| Compound | Space group | System | Method | Remark | Result |
|---|---|---|---|---|---|
| wurtzite AlN | P63mc | P on N's site, neutral | DFT-HSE06 | - | P-Al bond length (3 nearest Al atoms) 2.16 angstrom; force constant k of the P–Al stretch (3 nearest Al atoms) 14.5 eV/Å²; distance between P and its 4th closest Al neighbour 2.21 angstrom; spring constant along the line from phosphorus to the 4th closest aluminum atom 11.4 eV/Å² |
| the gas-phase ion-pair formation e⁻ + SnCl4(OH2) → SnCl4⁻ + H2O⁺ + e⁻ | - | - | B2GP-PLYP-D3(BJ)//ωB97X-D3(BJ) | not checked against measurements | Eth (thermochemical, 0 K) 10.27 eV |
| germanium–tin neutral-atom pair in isolation | - | lowest state found, impact parameter b = 0, vs. Ecm | scalar-relativistic ωB97M-V | not checked against measurements | r_min(E = 1 eV) 1.919 angstrom; r_min(E = 3 eV) 1.815 angstrom; r_min(E = 10 eV) 1.616 angstrom; r_min(E = 30 eV) 1.384 angstrom; r_min(E = 100 eV) 1.118 angstrom; r_min(E = 300 eV) 0.891 angstrom |
| α-cristobalite SiO2(101) with 4.9 single silanols per nm² | - | C atom (in C7H12NZr; bonded to H, 2 C and Zr; one of 5 alike) of the adsorbed product of the step O-Zr(C5H5)(NMe2)2* → O-ZrH(C5H5)(NMe2)* + MeN=CH2 (earlier: ZrCp(NMe2)3 binds at O-H and loses NMe2 as HNMe2), coverage 0.61 per nm² | HSE06 ΔSCF on r²SCAN+rVV10 geometries | not checked against measurements; the product may have lower forms | core-level C 1s binding-energy shift (relative to C bonded to H, 2 C and Zr in gaseous ZrCp(NMe2)3) 0.55 eV |